Sr2AgGa3Al4 in P-4m2, Cd-on-Ag substitution (CdAg), 1 in 4; r2SCAN+SOC; N(E) within ~0.4 eV of EF: 0.238 states/eV per atom
Sr3LiAu2Sn3 in R32; r2SCAN; N(E) within ~0.4 eV of EF: 0.313 states/eV per atom
Sr2MnPt7P3 in F222, B-on-P substitution (BP) (4-fold site), 1 in 6; r2SCAN; N(E) within ~0.4 eV of EF: 0.408 states/eV per atom; spin polarisation near the Fermi level: 5.84 %; total spin moment per cell: 9.796 μ_B; maximum atom-resolved spin moment: 4.370 μ_B
CoNi3Cu4 in P4mm, Cd-on-Cu substitution (CdCu) (site 2 of 3), 1 in 16; r2SCAN; N(E) within ~0.4 eV of EF: 0.639 states/eV per atom; spin polarisation near the Fermi level: -52.23 %; total spin moment per cell: 14.43 μ_B; maximum atom-resolved spin moment: 2.003 μ_B
Ti6Al2N in P-3m1; PBEsol; N(E) within ~0.4 eV of EF: 0.991 states/eV per atom
W3O8 in P2/c; r2SCAN+SOC; N(E) within ~0.4 eV of EF: 0.383 states/eV per atom
BaIn6Al2 in P4/mmm; PBEsol; N(E) within ~0.4 eV of EF: 0.516 states/eV per atom; highest zone-center phonon frequency of the computed cell: 307.6 cm-1
Ti9Ge2Te16 in Cm, close pair; HSE06; N(E) within ~0.4 eV of EF: 0.312 states/eV per atom
Cu2I3 in Cc; GFN1-xTB (tight binding); N(E) within ~0.4 eV of EF: 1.701 states/eV per atom
Mg2Sc6N in Fm-3m, neutral antisite Mg on the Sc sublattice (MgSc), 36-atom cell; r2SCAN; N(E) within ~0.4 eV of EF: 0.925 states/eV per atom
Ti6CuTe2 in P-62m; PBEsol; N(E) within ~0.4 eV of EF: 0.884 states/eV per atom
FeAgCuO4 in C2/c, Na-on-Ag substitution (NaAg), 1 in 4; v2-sregTM; N(E) within ~0.4 eV of EF: 0.379 states/eV per atom; spin polarisation near the Fermi level: -66.59 %; total spin moment per cell: 7.983 μ_B; maximum atom-resolved spin moment: 1.937 μ_B
Hf3MoFe8 in Cm, neutral Hf vacancy (next to 12 Fe, 1 Hf and 3 Mo), 36-atom cell; BEEF-vdW (remark: doubtful); N(E) within ~0.4 eV of EF: 1.005 states/eV per atom; spin polarisation near the Fermi level: -4.48 %; total spin moment per cell: 35.11 μ_B; maximum atom-resolved spin moment: 1.785 μ_B
Pd7Cu3 in C2/m, neutral O interstitial, 30-atom cell; r2SCAN+D3(BJ); N(E) within ~0.4 eV of EF: 0.938 states/eV per atom
Ca4In2O in I41/amd; OFR2; N(E) within ~0.4 eV of EF: 0.327 states/eV per atom
HfZr2Ti4N7 in R3m; MS-B86bl; N(E) within ~0.4 eV of EF: 0.375 states/eV per atom